DFT results

Formula, Space group, System, Theory, Result
La3Pt4Ge2, C2/m, "neutral Ge interstitial, 27-atom cell", r2SCAN, electronic DOS in a window of about ±0.4 eV centered on the Fermi energy 0.512 states/eV per atom
Al6AsN2P3, Cm, "O dopant on a N site (ON) (site 1 of 2), substituted fraction x = 1/6", r2SCAN, a 13.50 Å; length of lattice vector b 3.699 Å; c-axis lattice parameter 8.494 Å; mean distance between the dopant and its 4 nearest neighbours 2.159 Å; per-atom volume change ΔV/V_0 1.500 %
Co3CsO6, C2/m, "(010) surface, slab thickness = 8.4 Å", HSE06, E_vac − E_VBM 6.58 eV
Co2PdSi2, P4/mbm, "(100) surface, slab thickness = 6.6 Å", PBEsol+SOC, magnetic moment per atom 0.18 Bohr magnetons per atom
AuInSr, Pnma, "(100) surface, slab thickness = 3.8 Å", r2SCAN, electronic DOS in a window of about ±0.2 eV centered on the Fermi energy 0.811 states/eV per atom
Co3Ni4V, I4/mmm, -, PBEsol, V/N 10.5 Å³/atom
NbWGeSi3, P4mm, "neutral N interstitial, 24-atom cell", LDA, electronic DOS in a window of about ±0.4 eV centered on the Fermi energy 0.333 states/eV per atom
As2BaCaCd, Cmc21, "(110) surface, slab thickness = 8.6 Å", HISS, calculated E_gap 1.49 eV
Hg4Se6Si, Cc, "neutral Se vacancy (VSe) (site 4 of 6), 44-site supercell, all Δμ = 0 relative to the elemental phases", PBEsol, ΔE_f 1.32 eV
ordered Hf0.75Ti0.25S0.75Se1.25, Pm, "2D slab, 1 layer thick", r²SCAN+rVV10, electron affinity χ 5.43 eV
O8Sn3Zr, Immm, -, PBEsol, reciprocal of the direction-averaged inverse hole effective mass 1.590 m_0; SnO2–ZrO2 mixing energy (P42/mnm endmembers as reference) 21.20 meV per atom
Cu2NiSnO4, P2/m, "Co substituting for Cu (site 2 of 2), 25% Co", PBE0, calculated largest eigenvalue gap in the neighborhood of the Fermi level 1.566 eV; calculated HOMO-LUMO energy gap ΔE_HL 1.566 eV; total spin moment m_s of the cell 6 Bohr magnetons; largest atomic spin magnetic moment 2.019 Bohr magnetons